## rhombohedral InGa₄As₃Sb₂(112̄0) [R3m], 4.2-Å-thick slab
HSE06 results
remark: doubtful: it includes the strain energy of another functional's geometry
specific surface energy: 0.4 J m-2

## trigonal SrAlSiH(112̄0) [P3m1], 16.8-Å-thick slab
PBEsol results
specific surface energy: 1.0 J m-2

## HoCd2 [P6/mmm], (11-20) surface, 4.9 Å film
PBEsol results
remark: doubtful
specific surface energy: 1.0 J m-2

## hexagonal ZrNi₂Sn(112̄0) [P6₃/mmc], 10.6-Å-thick slab
LDA results
remark: doubtful: it includes the strain energy of another functional's geometry
specific surface energy: 2.0 J m-2